Computed values

vacancy-compensated Lu-doped ZrO2 (monoclinic, P21/c) with 6.25% Lu on cation sites and 1.56% vacancies on O sites (in-plane cell vectors of the polar phase's (001) plane scaled by -2% biaxial strain, own orientation of lowest energy, one special quasi-random Zr30Lu2O63 cell) was studied in DFT (LDA) (remark: not checked against measurements), where its ε_r^S (static, mean) equals 18.2, its clamped out-of-plane static dielectric constant with the long axis normal to the film and the 2-fold axis in-plane equals 15.6, its orientationally averaged ε_∞ equals 5.26, its smallest principal static relative permittivity, strain-clamped equals 15.4, its middle eigenvalue of the static dielectric tensor at fixed strain equals 18.9 and its largest principal static relative permittivity ε^S equals 20.2. Within harmonic transition-state theory on r2SCAN+rVV10//rev-vdW-DF2, the elementary step SiI3N(C(CH3)(NCH(CH3)2))(CH(CH3)2)* → SiI2N(C(CH3)(NCH(CH3)2))(CH(CH3)2)* + I* over CoSi2(111) with Si termination (remark: the same calculation in rev-vdW-DF2 missed its lab check on barriers) is found to have a lg(k_rev/s⁻¹) at 300 °C, site-normalised, unit coverages of -10.0 and a log10 of the reaction probability per incident gas molecule at 300 °C of -4.9. the rupture of the Ge–H bond of the Ge model cluster GeH(GeH3)2–H by H3PO4(aq) (microsolvated by 3 additional H2O, c(etchant) = 1 mol/L, direct path without an adduct) was studied in r2SCAN-D4/SMD//B3LYP-D4 (remark: this method missed its lab check; ωB97M-V's barriers for Ge and SiGe are far above those from measured etch rates), where its Gibbs energy of activation at 25 °C taken as the largest increase from the reactants or any preceding minimum equals 137.1 kJ mol⁻¹ and its decadic logarithm of the Eyring–Polanyi rate per bond in s⁻¹ at 25 °C with etchant at 1 mol dm⁻³ equals -11.2. Within r2SCAN ΔSCF on r2SCAN+rVV10 geometries, a Si atom (in ClH2Si; bonded to 2 H and Cl, and to O of the surface) of reacted SiH2Cl2 (split into ClH2Si (on O and Zn) and Cl (on Ga)) on clean amorphous InGaZnO4 surface (areal coverage of 0.86 per square nanometer) (remark: not checked against measurements; one small patch, and a learned potential made the glass; other products may be lower) is found to have a ΔBE(Si 2p3/2) vs. Si bonded to 2 H and 2 Cl in SiH2Cl2(g) of -0.80 eV, a silicon 2p3/2 binding-energy shift due to initial-state effects, relative to Si bonded to 2 H and 2 Cl in an isolated SiH2Cl2 molecule of 0.18 eV and a Si 2p3/2 final-state shift with respect to Si bonded to 2 H and 2 Cl in the free SiH2Cl2 molecule of -0.98 eV. Within DFT (r2SCAN), wz-ZnO with a cation-site Be concentration of 50% (fully relaxed, single Zn24Be24O48 SQS) (remark: the same calculation in r2SCAN+rVV10 missed its lab check) is found to have an ε_xx^∞ (x ⊥ c) of 3.52 and an ε_∞,∥ of 3.60. Within HSE06 on r2SCAN+rVV10 geometries, monoclinic (P21/c) Hf0.5Zr0.5O2 with Sr on 3.12% of the cation sites and compensating vacancies on 1.56% of the O sites (clamped to the polar phase's (001) plane at -3% biaxial strain, in its own lowest orientation, one quasi-random Zr16Hf15SrO63 cell) (remark: not checked against measurements) is found to have a calculated E_g (counting any defect levels) of 5.4 eV. Within DFT (r2SCAN), off-center S on Mo's site in MoSi2 (I4/mmm) is found to have a relaxation volume in a 225-site supercell of 7.5 Å3, a shortest defect–Si distance of 2.08 Å, a displacement of the S defect atom from its site center of 0.85 Å and a Bader charge on the S point-defect atom of -1.58 e. An O atom (bonded to 3 In; 1.61 Å from the defect) at interstitial H (charge -1; as a hydroxyl; nearest metals In at 2.8 Å, In at 2.8 Å, In at 2.9 Å, In at 3.0 Å and In at 3.1 Å) in non-crystalline In–Ga–Zn oxide with [In]:[Ga]:[Zn] = 2:1:1 was studied in HSE06 on r2SCAN geometries (remark: such values missed their lab check; a learned potential made the glass; it may ionize in a larger cell; metals trap two of the electrons, and in HSE06 such forms are almost never as stable as charge +1; includes a lasting rearrangement of the glass; the sign means little, as η is near 1), where its C_Q(¹⁷O) equals -2.82 MHz. A silver interstitial (Ag_i) in MgO was studied in G0W0 from r2SCAN + r2SCAN relaxation energies (remark: a lower state may be missing; less sure for a partly filled d or f shell; an unsure finite-size correction; the host's gap may be too narrow; not converged with the cell's size; not checked against measurements), where its (2+/+) double donor level above the valence band equals 1.29 eV. O2* → 2 O* on Cp-precovered Rh(111) (1.3 Cp/nm²) (cell cross-section 1.57 nm^2) was studied in harmonic transition-state theory on rev-vdW-DF2 (remark: this method missed its lab check on clean surfaces' barriers; any barrier to entering the layer is left out), where its log10(reaction probability per collision from the gas) at 300 °C, site blocking by the layer ignored equals 0.0. O-site Cl in amorphous In-Ga mixed oxide ([In]:[Ga] = 1:2) (at an O site originally bonded to Ga at 1.79 Å, Ga at 1.83 Å, Fermi level at the conduction band minimum, against ½Cl2 and ½O2) was studied in HISS (remark: a learned potential made the glass; not checked against measurements; one site in one model), where its energy required to form the defect in charge state +1 equals 3.15 eV and its energy required to form the defect in charge state -1 equals 2.90 eV. perovskite CaTiO3 ((001) film at +1% biaxial strain, space group P1, pseudocubic axes a ≤ b, single domain at 0 K and fixed strain) was studied in r2SCAN+rVV10 with PBEsol's Born charges and ε∞ (remark: this method missed its lab check; functionals disagree on how polar it is; the cell is polar, so this may be a frozen ferroelectric's response; r2SCAN+rVV10 missed a lab check of how strain shifts anatase's soft mode; r2SCAN+rVV10 overestimates undoped CaTiO3's permittivity), where its change in out-of-plane polarization from 0 to 1 MV/cm, for the softer sign of the field equals 12.28 μC/cm² and its dielectric energy storage density under 1 MV/cm perpendicular to the film for the softer field sign equals 5.64 J/cm³. Within rev-vdW-DF2, the band of the O-H stretch of hydrogen-bonded OH bonded to Ta (one mode per cell) on amorphous Ta2O5 with 4.7 OH per nm² (1.3 nm² cell) (remark: one small patch, and a learned potential made the glass) is found to have an average length of the bonds undergoing the stretching vibration of 0.991 Å. SiCl2 adsorbed on Si-terminated ZrSi2(021) (axes c < a < b) was studied in r2SCAN+rVV10//rev-vdW-DF2 (remark: the same calculation in rev-vdW-DF2 missed its lab check), where its adsorption energy, with more negative values meaning stronger binding equals -2.73 eV and its E_form (ref. HCl(g), SiH4(g), H2(g)) equals -2.65 eV. Within DD-RSH-CAM, interstitial W in zinc-blende GaP (F-43m) is found to have a nearest-neighbour W–Ga distance, charge state +2 of 2.53 Å, a nearest-neighbour W–Ga distance, charge state +1 of 2.51 Å and a nearest-neighbour W–Ga distance, charge state 0 of 2.50 Å. the aqueous reaction H3PO4 + Si(OH)3(OGe(OH)3) → Si(OH)3(OP(O)(OH)2) + Ge(OH)4 (undissociated molecules at 1 mol/L in pure water, no explicit solvent) was studied in LC-ωPBE-D3(BJ)/SMD//B3LYP-D4 (remark: checked against only a few measurements), where its change in Gibbs energy on reaction at 25 °C equals 2.3 kJ mol⁻¹. Within r2SCAN+rVV10//rev-vdW-DF2, NH3 overlayer on IrAl(110) with both Al and Ir exposed (cell cross-section 1.02 nm^2) (remark: not checked against measurements; lies above a mixture of thinner and denser layers in rev-vdW-DF2) is found to have a coverage-averaged adsorption energy at 6.8/nm², per adsorbate, negative when stable of -0.48 eV. a single gas-phase pair of neutral K atoms (lowest state found, referenced to the free atoms) was studied in scalar-relativistic PBE0 (remark: not checked against measurements), where its pair interaction energy at an interatomic distance of 1.8 Å equals 7.407 eV, its pair interaction energy at an interatomic distance of 2 Å equals 3.909 eV, its pair interaction energy at an interatomic distance of 2.2 Å equals 2.115 eV, its pair interaction energy at an interatomic distance of 2.4 Å equals 1.156 eV, its pair interaction energy at an interatomic distance of 2.6 Å equals 0.592 eV and its pair interaction energy at an interatomic distance of 2.8 Å equals 0.220 eV. Within r2SCAN+rVV10, Mo(NtBu)2(NMe2)2 adsorbed on Si(100)-(2×1), with one OH and one H on each dimer, and every OH on the same side of the row (coverage 0.42 × 10¹⁴ cm⁻², molecular state) (remark: at best metastable, as a reacted form is lower in r2SCAN+rVV10) is found to have a sum of the net atomic Bader charges over the adsorbate of 0.10 e and an adsorption-induced change in vacuum level, ΔE_vac of -0.38 eV. The reaction [C2H3O2]* + Mo(CO)6 → [C2H3O2]Mo(CO)5* + CO at a full inhibitor layer of acetic acid (bound by AcOH → C2H3O2* + ½ H2; 7.4 per nm²) on bare W(110) (1.48 nm² cell, gas at 10 Pa) was studied in transition-state theory on r2SCAN+rVV10 (remark: not checked against measurements; with estimated vibrations), where its log10 of the net rate per site in s⁻¹ at 150 °C, ignoring competing reactions equals -13.9, its log10 of the net rate per site in s⁻¹ at 250 °C, ignoring competing reactions equals -11.7 and its log10 of the net rate per site in s⁻¹ at 350 °C, ignoring competing reactions equals -10.2. The band of the bend of OH bonded to Hf and Zr (mixed with the Hf-O stretch of OH bonded to Hf and Zr; the 3rd highest in wavenumber of 3 such; one mode per cell) at the reacting site after the step O-H* + HfCl4 → O-HfCl3* + HCl on hydroxylated monoclinic ZrO2(-111) (bridging OH density 4.5 nm⁻²) (supercell cross-section 1.3 nm²) was studied in r2SCAN+rVV10 (remark: such values missed their lab check in r2SCAN+rVV10; the product may have lower forms), where its harmonic frequency equals 486 cm^-1. Within optB88-vdW on rev-vdW-DF2 geometries, an ordered monolayer of the aminosilane C12H29NSi (O-H* + R-SiMe2(NMe2) → O-SiMe2R* + HNMe2, R = octyl) on α-cristobalite SiO2(101) with 4.9 single silanols per nm² (2.45 molecules per nm², 2 per cell) (remark: not checked against measurements) is found to have a reaction energy per molecule relative to the uncoated surface and gas-phase molecules (negative = favorable) of -1.70 eV. Within rev-vdW-DF2, Mo(321) with adsorbed cyclo-C(CHCH2)CHCHCHCHCH (remark: this method missed its lab check on binding energies) is found to have a ΔG of adsorption at 200 °C and a pressure of 10 Pa, harmonic adsorbate model of -2.51 eV, a ΔG of adsorption at 300 °C and a pressure of 10 Pa, harmonic adsorbate model of -2.19 eV and a ΔG of adsorption at 400 °C and a pressure of 10 Pa, harmonic adsorbate model of -1.87 eV. Within DFT (r2SCAN), a Zn atom (bonded to 4 O; to 5 O without the defect; 3.29 Å from the defect) at interstitial H (charge -1; as a hydroxyl; nearest metals Ga at 2.4 Å, Ga at 2.6 Å, Zn at 2.6 Å, In at 2.7 Å and In at 2.8 Å) in amorphous In-Ga-Zn oxide (In:Ga:Zn = 5:1:3) (remark: such values missed their lab check; a learned potential made the glass; it may ionize in a larger cell; metals trap two of the electrons, and in HSE06 such forms are almost never as stable as charge +1; includes a lasting rearrangement of the glass) is found to have a ⁶⁷Zn quadrupolar coupling constant C_Q of -15.0 MHz and a quadrupole asymmetry parameter η of 0.17. Within ωB97M-V//ωB97X-D3(BJ), the process BO(g) + e⁻ → B⁺(g) + O(g) + 2e⁻ (remark: not checked against measurements) is found to have a thermodynamic energy threshold E_thr at 0 K of 16.51 eV. Within DD-RSH-CAM, F on S's site in 3R-MoS2 (R3m) (on the 3a site with 3 Mo neighbours at a mean 2.40 Å) is found to have a nearest-neighbour F–Mo distance, charge state 0 of 2.13 Å, a F off-site displacement, q = 0 of 0.37 Å, a nearest-neighbour F–Mo distance, charge state -1 of 2.08 Å and a F off-site displacement, q = -1 of 0.31 Å. Within CCSD(T)//ωB97X-D3(BJ), dissociative ionization of gaseous ZnH(SH) into Zn(SH) + H⁺ + 2 e⁻ by electron impact (remark: not checked against measurements) is found to have a thermodynamic energy threshold E_thr at 0 K of 16.97 eV. Within DFT (r2SCAN), V_O + F near the interface of a-SiO2 on a-InGaZnO4 (model 2) (a-InGaZnO4 side of interface 2, d = 1.3 Å) (remark: one site in one model; a lower structure may be missing; not checked against measurements) is found to have a F binding energy with E_F at the valence band edge of a-InGaZnO4 (free-atom reference, positive = bound) of 3.81 eV, a binding energy of F relative to a free F atom (positive if bound), Fermi level at midgap of amorphous InGaZnO4 of 4.57 eV and a binding energy with respect to atomic F (positive = exothermic binding) at E_F = E_C of amorphous InGaZnO4 of 5.32 eV. The reaction C3H7Cl2Si* + H2 → C3H8Cl2Si + H* at a full inhibitor layer of trichloro(propyl)silane (bound by Si(nPr)Cl3 + H* → SiC3H7Cl2* + HCl; 2.7 per nm²) on amorphous Al2O3 with 7.2 OH per nm² (1.11 nm² cell, gas at 10 Pa) was studied in transition-state theory on ωB97M-V//r2SCAN+rVV10 (remark: r2SCAN+rVV10 missed its lab check on layers' densities and losses; a higher saddle may lie on the way; one patch of a glass that a learned potential made; other bonds change too; the loss may only thin the layer; the slab has a lower form), where its log10 of the net rate per site in s⁻¹ at 150 °C, ignoring competing reactions equals -22.5, its log10 of the net rate per site in s⁻¹ at 250 °C, ignoring competing reactions equals -17.7, its log10 of the net rate per site in s⁻¹ at 350 °C, ignoring competing reactions equals -14.5 and its log10 of the net rate per site in s⁻¹ at 450 °C, ignoring competing reactions equals -12.2. Within DFT (LDA), polar orthorhombic (Pca21) ZrO2 with La on 12.5% of the cation sites and compensating vacancies on 3.12% of the O sites, with the dopants filling adjacent cation planes in turn, normal to the polar phase's b axis (stress-free, Zr28La4O62 cell, uniform polarization reversal with the polar and spacer layers swapping roles) (remark: the same calculation in r2SCAN+rVV10 missed its lab check; real films switch at far lower fields) is found to have a forward intrinsic coercive field (maximum-slope estimate from the switching path) of 6.4 MV/cm and a backward-switching intrinsic E_c, from the steepest gradient of the energy–polarization path of 1.9 MV/cm. Within PBE0-D3(BJ)//ωB97X-D3(BJ), dissociative electron capture by gaseous ZnFI to give ZnI + F⁻ (remark: not checked against measurements) is found to have a thermodynamic energy threshold E_thr at 0 K of 1.70 eV. the intermediate of the Y(OH)F(H2O)-OY(OH)2(H2O) + HCl reaction (Y2O3 cluster model, Y–O cleavage, in water) (3 further explicit waters, etchant at 1 mol/L, its parts already together, a path on which the metal first binds the new group; at this point: with the bond whole and a new group other than water on the metal) was studied in B3LYP-D4/C-PCM, where its Y(central)–O(leaving) bond length equals 2.253 Å, its interatomic distance between Y and Cl in the new bond equals 2.682 Å and its angle between the newly formed bond and the leaving-group bond equals 172 deg.